With r2SCAN meta-GGA, we obtain for Ir at the Zr position (IrZr) in dizirconium silicide (space group #140) (1 out of 16) a D(E) averaged from about 0.4 eV below to about 0.4 eV above E_F of 0.552 states/eV per atom. With r²SCAN+SOC, we obtain for Ca3Ir4Ge4 (space group I-43m) a D(E) averaged from about 0.4 eV below to about 0.4 eV above E_F of 0.406 states/eV per atom. With DFT (PBEsol), we obtain for CrCo₂GaC (space group #123) a D(E) averaged from about 0.4 eV below to about 0.4 eV above E_F of 0.781 states/eV per atom, a near-E_F spin polarization of -25.43 % and a largest local magnetic moment (spin contribution) of 1.082 μ_B. Calculations on W at the Nb position (WNb) (site 2 of 2) in HfNb₂Mo₃N₆ (space group #149) (1 out of 6) with WC yield a D(E) averaged from about 0.4 eV below to about 0.4 eV above E_F of 0.394 states/eV per atom. With r²SCAN+rVV10, we obtain for a neutral Sc-on-In antisite (site 2 of 2) in Sc4NiIn3 (space group P4/mmm) (32-atom cell) a D(E) averaged from about 0.4 eV below to about 0.4 eV above E_F of 0.568 states/eV per atom, a near-E_F spin polarization of 23.03 %, a total spin moment per cell of 4.534 μ_B and a largest local magnetic moment (spin contribution) of 0.487 μ_B. With LDA (VWN), we obtain for HfNbZr2Ti4As4 (space group Amm2) a D(E) averaged from about 0.4 eV below to about 0.4 eV above E_F of 0.654 states/eV per atom. Calculations on neutral antisite Ti on the Ru sublattice (TiRu) in Ti₂RuPt₅ (space group #55) (calculated in a cell of 32 atoms) with r2SCAN meta-GGA yield a D(E) averaged from about 0.4 eV below to about 0.4 eV above E_F of 0.541 states/eV per atom. Calculations on AlB2-type niobium diboride (space group #191) with SCAN+rVV10 yield a D(E) averaged from about 0.4 eV below to about 0.4 eV above E_F of 0.330 states/eV per atom. With DFT (PBEsol), we obtain for a neutral In-on-Zr antisite in Zr4Au3In (space group P4/mmm) (32-atom cell) a D(E) averaged from about 0.4 eV below to about 0.4 eV above E_F of 0.883 states/eV per atom. Calculations on Li substituting for Ag (next to 4 Ag, 5 Al and 4 Cu) in Ag3CuAl3 (space group I4mm) (1 in 15) with DFT (PBEsol) yield a D(E) averaged from about 0.4 eV below to about 0.4 eV above E_F of 0.276 states/eV per atom. Calculations on Sr at the Sc position (SrSc) in AlB2-type scandium diboride (space group #191) (12.5% Sr doping) with HSE06 hybrid DFT yield a D(E) averaged from about 0.4 eV below to about 0.4 eV above E_F of 0.224 states/eV per atom. With r²SCAN+SOC, we obtain for Mg at the In position (MgIn) (site 1 of 3) in IrIn₆ (space group #123) (1 out of 24) a D(E) averaged from about 0.4 eV below to about 0.4 eV above E_F of 0.408 states/eV per atom. Calculations on Mg14ZrAl (space group Amm2) with HISS yield a D(E) averaged from about 0.4 eV below to about 0.4 eV above E_F of 0.382 states/eV per atom. Calculations on Ra₂ScWO₆ (space group #225) with BEEF-vdW yield a D(E) averaged from about 0.4 eV below to about 0.4 eV above E_F of 0.291 states/eV per atom. Calculations on MnAl5 (space group P21/m) with HISS yield a D(E) averaged from about 0.4 eV below to about 0.4 eV above E_F of 0.323 states/eV per atom. With r²SCAN+D3(BJ)+SOC, we obtain for Sc₃Ru₂In₃ (space group #157) a D(E) averaged from about 0.4 eV below to about 0.4 eV above E_F of 0.677 states/eV per atom. With r²SCAN+SOC, we obtain for Au at the Cu position (AuCu) in Nb₅Cu₄Si₄ (space group #87) (25% Au doping) a D(E) averaged from about 0.4 eV below to about 0.4 eV above E_F of 0.329 states/eV per atom. With r²SCAN+SOC, we obtain for ordered AlP₀.₅As₀.₅ (space group #12) a D(E) averaged from about 0.4 eV below to about 0.4 eV above E_F of 0.167 states/eV per atom. With r2SCAN meta-GGA, we obtain for a neutral In vacancy (next to 9 In and 3 Mg) in Mg2In3 (space group R-3m) (35-atom cell) a D(E) averaged from about 0.4 eV below to about 0.4 eV above E_F of 0.331 states/eV per atom. Calculations on a neutral Nb vacancy defect (VNb) in Ta₂Nb (space group #139) (calculated in a cell of 27 atoms) with DFT (PBEsol) yield a D(E) averaged from about 0.4 eV below to about 0.4 eV above E_F of 1.280 states/eV per atom. Calculations on Nb₂W₂S₇Te (space group #1) with r²SCAN+D3(BJ) yield a D(E) averaged from about 0.4 eV below to about 0.4 eV above E_F of 0.457 states/eV per atom. With DFT (PBEsol), we obtain for Ag at the Pt position (AgPt) (next to 4 Mg and 8 Pt) in MgPt₆Bi (space group #123) (1 out of 24) a D(E) averaged from about 0.4 eV below to about 0.4 eV above E_F of 0.475 states/eV per atom. Calculations on neutral antisite Ca on the Ga sublattice (CaGa) in BaCaPt₂Ga₂ (space group #164) (calculated in a cell of 24 atoms) with DFT (PBEsol) yield a D(E) averaged from about 0.4 eV below to about 0.4 eV above E_F of 0.595 states/eV per atom. Calculations on TaMo2Se2Te4 (space group P3m1) with optB88-vdW yield a D(E) averaged from about 0.4 eV below to about 0.4 eV above E_F of 0.515 states/eV per atom.